Calculated properties

r2SCAN meta-GGA gives cubic BaZrO3 in Pm-3m (+2% uniaxial strain along [001]) a min. optical phonon freq. at Γ (imag. as negative) of 76.96 cm^-1, an orientationally averaged electronic relative permittivity ε$_{r}$,∞ of 4.482, a n$_{∞}$ (orientational average) of 2.117 and a double refraction (n$_{e}$ − n$_{o}$) of -0.009. In experiments on unstrained BaZrO3 (Pm-3m), the electronic permittivity is 4.
SCAN+rVV10 gives ordered Sn$_{0.25}$Si$_{0.75}$ in Cmcm, orthorhombic (lattice parameters set to GeSi$_{3}$ values) a computed smallest direct gap of 0.407 eV.
mBEEF predicts that Nb$_{4}$MoC$_{2}$N$_{3}$ in P$\bar{6}$m2, hexagonal has an average volume per atom of 11 Å3/atom.
DFT (PBEsol) predicts that Ba$_{2}$RuRhSn$_{2}$ in P$\bar{4}$m2, tetragonal has an average volume per atom of 28 Å3/atom.
TASK gives alpha-NaFeO2-type SrHfN$_{2}$ (+2% isotropic strain within the (0001) plane) a computed band gap of 1.3 eV.
DFT-LDA predicts that CuLi in Pm$\bar{3}$m, cubic (remark: doubtful) has an avg. Fermi velocity v$_{F}$ of 9.167 10⁵ m/s.
r2SCAN meta-GGA predicts that ordered RhCd$_{0.5}$Mg$_{1.5}$ in Cmmm, orthorhombic (remark: without LO-TO splitting) has a highest-frequency Γ mode without LO–TO splitting of 316 cm^-1.
PET-MAD-S 1.6 (machine-learned potential) predicts that Bi$_{3}$Sb$_{2}$S in P$\bar{3}$m1, trigonal (remark: without LO-TO splitting) has a highest-frequency Γ mode without LO–TO splitting of 171 cm^-1.
DFT (PBEsol) gives LiAgCu in P3m1, trigonal an elastic constant C$_{13}$ of 36.21 GPa, an elastic constant C$_{33}$ of 130.8 GPa, an elastic constant C$_{44}$ of 20.83 GPa, a ħω_p (directional average) of 7.606 eV, a Drude plasma frequency for light polarized in the basal plane of 8.470 eV and a c-axis Drude plasma frequency of 5.483 eV.
optPBE-vdW predicts that Zn$_{6}$ZrO$_{8}$ in Fm$\bar{3}$m, cubic has a formation energy per atom of -1.8 eV/atom.
PET-OMat-S (machine-learned potential) predicts that Ta$_{2}$PtGa$_{3}$ in R$\bar{3}$m, rhombohedral has a min. optical phonon freq. at Γ (imag. as negative) of -49.03 cm^-1.
AM05 predicts that HfZrPd$_{3}$Ag in Imm2, orthorhombic has an average volume per atom of 17 Å3/atom.
HSE06 hybrid DFT gives TiSn$_{3}$S$_{7}$Se in R3m, rhombohedral a computed band gap of 1.2 eV.
PBE0 gives iron dioxide in P4$_{2}$nm, tetragonal ([100] axis strained by +1.6%, remaining dimensions unchanged) a net magnetic moment μ of 0.0 μ_B/atom.
DFT (PBEsol) predicts that Sr$_{2}$CaSnTe$_{2}$Se$_{2}$ in P2/m, monoclinic (+1.2% [001]/[010] shear strain) has a computed smallest direct gap of 1.659 eV.
r2SCAN meta-GGA gives IrPt$_{3}$ in Pmmm, orthorhombic a formation energy per atom of 0.1 eV/atom.